First-principles data

We ran PBE on FeVSi [Pnma] and found that its computed gap between filled and empty bands at the mesh's k-points, which can be wider than the band gap (0 if under 0.1 eV) is 0.00 eV.

We ran PET-OMat-S (machine-learned potential) on PdFe₃ [P6̄m2] and found that its shear modulus (Hill average) is 111.5 GPa, its Young's modulus (Hill average) is 270.9 GPa, its elastic constant C11 is 318.6 GPa, its elastic constant C12 is 77.68 GPa, its elastic constant C13 is 67.87 GPa and its elastic constant C33 is 361.0 GPa.